HSE06 hybrid DFT gives spinel LiAl5O8 an E_f of -3.1 eV per atom.
r2SCAN meta-GGA gives CdPuO4 (C2/m) an E_f of -2.2 eV per atom.
r2SCAN meta-GGA predicts that Ti5Si3C (P63/mcm) has an E_f of -0.9 eV per atom.
r²SCAN+rVV10 gives SrTh2As3 (Immm) an E_f of -1.6 eV per atom.
r2SCAN meta-GGA gives Y3AlN2 (P63/mmc) an E_f of -1.4 eV per atom.
r²SCAN+rVV10 gives La3N2Cl3 (Cmcm) an E_f of -2.4 eV per atom.
DFT (PBEsol) predicts that LaPt5Ge3 (Cmc21) has an E_f of -0.7 eV per atom.
r²SCAN+rVV10 gives LaGeS3 (P21/c) an E_f of -1.5 eV per atom.
HSE06+D3 predicts that Cu2CdGeTe3S (Cm) has an E_f of -0.3 eV per atom.
HSE06 hybrid DFT gives Ag16InGa15Se24S8 (P1) an E_f of -0.6 eV per atom.
r²SCAN+U+rVV10 predicts that Cu2CoO4 (Fd-3m) has an E_f of -0.8 eV per atom.
r2SCAN meta-GGA gives NbCoSn (F-43m) an E_f of -0.3 eV per atom.